{"compound": "CoNaNi₂O₆", "space_group": "I4₁/amd", "method": "r2SCAN+U+rVV10", "crystallographic density Dx [g/cm^3]": 4.88, "energy relative to competing phases [meV/atom]": 113}
{"compound": "Li3AcAs2", "space_group": "P-3m1", "system": "(0001) surface", "method": "DFT-r2SCAN", "γ_surf [J/m²]": 0.57}